At the HSE06 on r²SCAN geometries level, O-site-doped In2O3 (Ia-3) with [F]/([F] + [O]) = 2.08% (9.5×10²⁰ cm⁻³) (periodic dopants in charge state q = 0, undoped lattice parameters from r2SCAN, w/o SOC) (remark: not checked against measurements) shows a relative band velocity at EF (doped/undoped, with the dopant-array band-folding correction) of 1.01, a spectral weight of the unfolded band at the Fermi surface of 99 %, a F character of the band at the Fermi surface of 0.6 % and a fraction of the band on the replaced host atom prior to doping, at the Fermi surface of 1.0 %.